Calculated properties

reaction ScCp3(g) + 1/2 Si2Cl6(g) + 3 H2(g) → ScSi(s) + 3 CpH(g) + 3 HCl(g)
functional: r²SCAN+rVV10//rev-vdW-DF2
remark: this method missed its lab check, putting depositions too far uphill
ΔE$_{elec}$ of reaction: 4.14 eV
ΔG$_{rxn}$ (200 °C, each gas at 1 bar): 2.85 eV
ΔG$_{rxn}$ (300 °C, each gas at 1 bar): 2.56 eV
ΔG$_{rxn}$ (400 °C, each gas at 1 bar): 2.28 eV

Mo(110)/w-Al$_{0.67}$Sc$_{0.33}$N(0001)/Mo(110) capacitor in short circuit, 8 cation planes thick, ordered alloy with zigzag chains of the rarer cation, at +2% biaxial strain, bcc Mo strained to fit the film, abrupt single-domain model, planes counted from the interface that the polarization points away from
functional: r²SCAN+rVV10
remark: not checked against measurements; the electrode is strained by up to 5.7%
Bader charge averaged over the cations in cation plane 7: 2.22 e
Bader charge averaged over the cations in cation plane 8: 2.05 e

W5Si3 (I4/mcm), N at a vacancy of W near W on Si's site, replacing one 8h Si atom
functional: r2SCAN
remark: not checked against measurements; may not be converged with the cell's size
formation energy relative to that of off-center N on Si's site, at the 8h Si site: -0.77 eV

4H-silicon carbide, defect pair of a P substitutional on Si and a vanadium substitutional on Si, 4H polytype, charge state +1, S = 1/2, both on quasi-cubic Si sites, approximately C1 symmetry
functional: PBEsol on HSE06 geometries
integrated spin density summed over all C sites: 0.00 electrons
integrated spin density summed over all P sites: 0.01 electrons
integrated spin density summed over all Si sites: 0.08 electrons
integrated spin density summed over all V sites: 0.90 electrons

HCl-assisted H$_2$O$_2$ oxidation of the Si–H bond in Si(SiH$_3$)$_2$F-H in water (Si cluster model), 1 mol dm⁻³ preassociated etchant, 3 further water molecules treated explicitly, oxidation in more than one elementary step
functional: ωB97M-V/SMD//B3LYP-D4
remark: this method missed its lab check
Gibbs free energy barrier at 25 °C (largest rise from the reactants or any preceding minimum): 114.8 kJ mol⁻¹
log10 of the Eyring rate constant per bond (s⁻¹) at 25 °C and 1 M preassociated etchant: -7.3

rhombohedral bismuth(III) selenide (R$\bar{3}$m, No. 166), Sb substitutional on Se, Wyckoff position 6c, coordinated by 3 Bi at an average distance of 2.85 Å
functional: HSE06
remark: spin-orbit coupling matters here, and is left out; an unsure finite-size correction; this method missed its lab check
transition level ε(5+/1-) measured from the VBM: 0.32 eV
transition level ε(5+/1-) measured down from the CBM: 0.51 eV

amorphous In-Ga-O with In:Ga = 1:2, O atom (of a hydroxyl; neighbours Ga at 1.85 Å (which has 4 O), In at 2.15 Å (6 O); H at 0.974 Å; 0.97 Å from the defect) at interstitial H (charge +1; as a hydroxyl; nearest metals Ga at 2.4 Å, In at 2.6 Å, In at 2.7 Å, In at 3.0 Å and Ga at 3.1 Å)
functional: r²SCAN ΔSCF
remark: a learned potential made the glass; without the cell's charged background, about 0.2 eV higher per unit of positive charge
O 1s binding energy relative to the average for oxygen in the defect-free film: 1.79 eV

non-crystalline In–Ga–Zn oxide with [In]:[Ga]:[Zn] = 2:1:2, In atom (bonded to 4 O at 1.99 to 2.10 Å), non-defective cell, melt-quench realization 6
functional: HSE06 on r²SCAN geometries
remark: such values missed their lab check, which had only other elements; a learned potential made the glass; the sign means little, as η is near 1
indium-115 quadrupolar coupling C_Q: -242 MHz

single Bi adatom at a close-packed step of Ta(110)
functional: transition-state theory on RPBE with PBEsol's prefactor
remark: the same calculation in r2SCAN+rVV10 missed its lab check on barriers
rate constant k(25 °C) per path for descent of the step by hopping: 0.32 s⁻¹
rate constant k(100 °C) per path for descent of the step by hopping: 110 s⁻¹
rate constant k(250 °C) per path for descent of the step by hopping: 87000 s⁻¹
rate constant k(400 °C) per path for descent of the step by hopping: 3.5e+06 s⁻¹

atomic O on N(CH$_3$)$_2$-precovered Mo(321) (3.6 N(CH$_3$)$_2$/nm²), slab cell with a surface area of 1.11 nm²
functional: rev-vdW-DF2
total net Bader charge summed over the adsorbate atoms: -1.11 e
ΔWF on adsorption: 0.02 eV
highest adsorbate normal-mode frequency (harmonic approximation): 490 cm⁻¹

zinc-blende GaP (F-43m), Pd on Ga's site, charge 0, spin 3/2, about Td symmetry, nucleus: Ga with 4 P at 2.36 to 2.37 Å, 3.84 Å from the atom with the most spin, mean of 12 alike
functional: PBEsol on HSE06 geometries
remark: the ground state is unsure
site spin magnetisation (Voronoi-cell integration): 0.023 electrons

α-cristobalite SiO$_2$(101) with a single-silanol density of 4.9 nm⁻², band of the antisymmetric Hf-Cl stretch of Cl bonded to Hf (one mode per cell) at the reacting site after the step Ge-O-H* + HfCl4 → Ge-O-HfCl3* + HCl (earlier: GeCl4 binds at O-H and loses Cl as HCl, then H2O replaces the grafted group's Cl with OH, releasing HCl (three times)), 1.6 nm² per periodic cell
functional: r²SCAN+rVV10
remark: not checked against measurements; the product may have lower forms; less sure, as it couples to atoms that were held
per-cell infrared absorption intensity for light polarized normal to the surface: 0.0 km/mol

Cu (copper) (Fm$\bar{3}$m, No. 225), periodically ordered alloy containing 1 Mg_Cu per 16 Cu lattice sites, neutral Cu$_{15}$Mg cell of space group Im-3m, uniaxial tension along [110], other stress components relaxed
functional: r2SCAN
true stress in tension at 1% strain: 1.30 GPa
true stress in tension at 2.5% strain: 2.80 GPa
true stress in tension at 5% strain: 4.31 GPa
true stress in tension at 6.2% strain: 4.55 GPa
true stress in tension at 7% strain: 4.55 GPa
true stress in tension at 7.5% strain: 4.56 GPa

HBr-dosed clean amorphous HfO$_2$, 10.0 HBr/nm², recoil ejection of H3O from the surface, single-trajectory MD, 6.074 eV outward-normal recoil of the intact H$_3$O, which has no covalent bonds to the surface and its O 1.36 Å below the highest atom, 1.19 nm² cell, 0 K
functional: r²SCAN molecular dynamics
remark: a learned potential made the glass
E$_{kin}$,⊥(H$_3$O) at t = 6.65 fs: 5.89 eV
E$_{kin}$,⊥(H$_3$O) at t = 13.52 fs: 5.53 eV
E$_{kin}$,⊥(H$_3$O) at t = 20.25 fs: 5.23 eV
E$_{kin}$,⊥(H$_3$O) at t = 26.98 fs: 4.95 eV
E$_{kin}$,⊥(H$_3$O) at t = 34.29 fs: 4.57 eV
E$_{kin}$,⊥(H$_3$O) at t = 41.39 fs: 4.14 eV

H$_3$PO$_4$-assisted hydrolysis of the Si–O bond in the SiGe cluster model SiH$_2$(GeH$_3$)-OH in aqueous solution, 1 M etchant, 3 more waters treated explicitly, associative channel
functional: ωB97M-V/C-PCM//B3LYP-D4
remark: this method missed its lab check
Gibbs free energy barrier at 25 °C (largest rise from the reactants or any preceding minimum): 70.5 kJ mol⁻¹
log10 of the pseudo-first-order Eyring rate constant per bond in s⁻¹ at 25 °C and 1 mol/L etchant: 0.4

adsorbate-free W (110) facet, N atom (in C8H24N4Ta; bonded to 2 C and Ta) of the adsorbed product of the step Ta(NMe2)5 → Ta(NMe2)4* + NMe2*, adsorbed at a surface density of 0.88 × 10¹⁴ per cm²
functional: r²SCAN+rVV10
remark: the product may have lower forms
smallest bonded N–C distance: 1.44 Å
longest N–C bond length: 1.45 Å
r(N-Ta): 2.05 Å
height above the topmost non-hydrogen atom of the adsorbate-free surface: 4.6 Å

NH$_2$/Mo$_5$Si$_3$(110) (Si-terminated)
functional: optB88-vdW//rev-vdW-DF2
remark: the same calculation in rev-vdW-DF2 missed its lab check
energy of formation from NH$_3$(g) and H$_2$(g): -1.27 eV

initially bare Si(111), with adatoms and rest atoms (2×2), after adsorbing 11.7 Br per nm², removal of one surface atom as SiBr4(g), 1.53 nm² cell
functional: RPBE//r²SCAN+rVV10
remark: not checked against measurements; a rebuilt layer, which a real surface needn't reach; an upper bound; this coverage is unstable against its neighbours, or a lower structure was missed
removal energy at the easiest site found, with any ligands taken from the surface: -1.09 eV

bare monoclinic ZrO2(-111), surface O atom (bonded to 2 Zr, and to Zr of the adsorbate; 0.1 Å above the adsorbate-free surface's top heavy atom) beside intact adsorbed Zr(NMe2)4, coverage 0.75 per nm²
functional: r²SCAN+rVV10
remark: at best metastable, as a reacted form is lower
smallest bonded O–Zr distance: 2.07 Å
longest O–Zr bond length: 2.18 Å
d(O–Zr_ads): 2.19 Å

polar orthorhombic (Pca21) Hf0.5Zr0.5O2 with Ce on 12.5% of the cation sites, (111) film at 0% biaxial strain, one quasi-random Hf14Zr14Ce4O64 cell, uniform polarization reversal through the tetragonal structure
functional: HSE06 on r²SCAN+rVV10 geometries
calculated band gap E$_g$ (at the transition state): 4.04 eV

layered hexagonal (held flat) GaN with In on 8.33% of the cation sites, clamped to the wurtzite phase's (0001) plane at +2% biaxial strain, one quasi-random Ga44In4N48 cell
functional: r²SCAN+rVV10
remark: not checked against measurements
lattice parameter a: 3.271 Å
cell length c: 4.904 Å

gaseous In(MeCp)Me2, name: dimethyl(methylcyclopentadienyl)indium
functional: binary-encounter-Bethe (BEB) theory on Hartree-Fock orbitals with an ωB97M-V threshold
remark: this method missed its lab check
peak total electron-impact ionisation cross-section: 23.9 Å²

cubic diamond (carbon), defect pair of Al at a substitutional site and Si at a substitutional site, ground-state configuration in each charge state
functional: DD-r²SCAN
remark: the pair may not be bound
lowest diagonal component of the elastic dipole tensor in its principal axes, for charge state -1 and a Fermi level at the valence band edge (positive if it swells the crystal): 50.9 eV
second-largest principal value of the elastic dipole tensor P$_{ij}$ at q = -1 with the Fermi level at the valence band edge (positive sign for expansion): 60.2 eV
P$_1$ in the -1 charge state for E$_F$ = E$_v$ (elastic dipole principal values ordered P$_1$ ≥ P$_2$ ≥ P$_3$, positive for dilatation of the crystal): 60.2 eV

RhAl (rhodium aluminide) (Pm$\bar{3}$m, No. 221), Re diffusion by exchange with a vacancy, substitutional on the Al site, paired with V_Al
functional: optB86b-vdW on r²SCAN geometries
remark: not checked against measurements; activation energies built on it missed their lab check
3D migration barrier: 3.22 eV
highest transition-state energy among the impurity hops, referenced to the ground-state impurity–vacancy complex: 3.22 eV